[DFT-PBEsol] ScTa2C3 in P-3m1, trigonal: volumetric mass density = 10.88 g/cm^3, density of states at the Fermi energy = 0.25 per eV per atom
[DFT-PBEsol] CaMg4Pd in Cmcm: total magnetic moment per atom = 0.0 μB/atom
[DFT (r2SCAN)] MgGeO3 in R32, rhombohedral: total magnetic moment per atom = 0.0 μB/atom
[DFT-PBE] TiRuBe2 in Fm-3m: mean atomic volume = 11 A^3/atom
[hybrid DFT (HSE06)] ZnAlAsSe in R3m: total magnetic moment per atom = 0.0 μB/atom
[DFT-PBE] Li2PbO2 in Fdd2, orthorhombic: ΔE_f = -1.4 eV/atom
[r2SCAN+rVV10] NaSc4Se5 in Immm: width of the photon-energy range with indefinite permittivity = 0.00 eV, C* = 28, CIELAB L* = 40, redness (a*) = 25, colour coordinate b* = -12, smallest principal value of ħω_p = 2.26 eV
[DFT-PBEsol] Ti2NbGa in Cmcm, orthorhombic: logarithmic average phonon frequency ω_log = 20.3 meV, intrinsic London penetration depth = 76 nm, superconducting coherence length in the clean limit = 265 nm, superconducting gap variation over the Fermi surface = 43 %, electron–phonon coupling constant times mean square phonon energy = 238 meV²
[r2SCAN+rVV10] CsRbPdC2 in P3m1, trigonal: calculated E_g = 1.8 eV
[r2SCAN+rVV10] palmierite-type Pb3V2O8: total magnetic moment per atom = 0.0 μB/atom
[DFT (r2SCAN)] Nb5Ge2B in I4/mcm, tetragonal: v_F (rms) = 3.67 10⁵ m/s
[DFT (r2SCAN)] Pt4Se3Br2 in I-4m2: volumetric mass density = 9.15 g/cm^3
[r2SCAN+rVV10] scheelite-type NaBiW2O8 in I-4, tetragonal: lowest Γ-point optical vibrational wavenumber = 71 cm-1, maximum zone-center phonon frequency with LO-TO splitting = 919 cm-1
[a calculation of effective masses (r2SCAN on PBE0's structure, without spin-orbit coupling)] Mg2ZnTeO6 in P1, triclinic: smallest principal value of the conduction-band effective mass tensor = 0.37 mₑ, maximum directional electron effective mass = 0.39 mₑ, electron DOS mass = 0.37 mₑ, energy of the next band above the CBM at the same k-point, relative to the CBM = 2.11 eV, minimum energy separation to the next conduction band for states near the CBM = 2.00 eV, absolute CBM offset between spin channels = 0.00 eV
[DFT-PBEsol] TiSiS in P4/nmm, tetragonal: room-temperature resistivity = 26 μΩ cm
[r2SCAN+rVV10] TlO(OH) in R3m, rhombohedral: volumetric mass density = 8.01 g/cm^3, energy relative to competing phases = 45 meV/atom, cohesive energy E_c = 3.46 eV/atom